Calculated properties

## the reaction cyclo[CCH2CH2CH(O)CHCH2CH2CH]* → cyclo[CCH(O)CH2CH2CCHCH2CH2]* + H* on Ru(0001)
harmonic transition-state theory on rev-vdW-DF2 results
remark: this method missed its lab check on barriers
log10(k1/s⁻¹), forward step, T = 200 °C: 11.4
log10(k1/s⁻¹), forward step, T = 300 °C: 11.8
log10(k1/s⁻¹), forward step, T = 400 °C: 12.0
log₁₀(k_−1/s⁻¹), reverse step, per site with θ = 1 for each reacting adsorbate, T = 300 °C: 8.8

## COH(a) → CO(a) + H(a) on the Mo(110) facet
harmonic transition-state theory on rev-vdW-DF2 results
remark: this method missed its lab check on barriers
log10(k1/s⁻¹), forward step, T = 200 °C: 5.3
log10(k1/s⁻¹), forward step, T = 300 °C: 6.7
log10(k1/s⁻¹), forward step, T = 400 °C: 7.6
log₁₀(k_−1/s⁻¹), reverse step, per site with θ = 1 for each reacting adsorbate, T = 300 °C: -1.7